DFT results

We ran r2SCAN+rVV10 on wurtzite AlN co-doped with Zn (16.7% of cation sites) and Si (16.7% of cation sites) ((0001) epitaxial film, +2% biaxial strain, alloy modeled by one Al32Zn8Si8N48 SQS, polarization reversal of 48 formula units along the lowest path found without constraints) and found that its average volume per cation in the transition-state structure is 21.60 Å3, its c/a ratio at the transition state is 1.581 and its theoretical VBM–CBM gap (at the transition state) is 2.8 eV.

We ran r2SCAN+rVV10 on La/Ta-codoped Hf0.5Zr0.5O2 in the antipolar Pbca phase, 6.25 cation% La and 6.25 cation% Ta (in-plane lattice fixed to the polar phase's (001) plane at -2% biaxial strain, most stable orientation of this phase, one Hf14Zr14La2Ta2O64 special quasirandom structure) and found that its V per cation is 33.84 Å3 and its σ∥ (mean in-plane stress, tensile positive) is -0.1 GPa.

When polar orthorhombic (Pca21) Hf0.75Zr0.25O2 with uncompensated vacancies on 6.25% of the O sites (stress-free, one quasi-random Hf24Zr8O60 cell, lowest unconstrained path found for polarization reversal in 32 formula units) is calculated with r2SCAN+rVV10 (remark: the saddle is unconfirmed), the average volume per cation in the transition-state structure is 32.72 Å3 and the theoretical VBM–CBM gap (at the transition state) is 1.2 eV.

We ran r2SCAN+rVV10 on magnesium and hafnium co-doped Al0.75Sc0.25N, rocksalt phase, at 8.33% and 8.33% of the cation sites, respectively (cell and ions relaxed to zero stress, single Al28Sc12Hf4Mg4N48 SQS cell) and found that its V per cation is 19.11 Å3.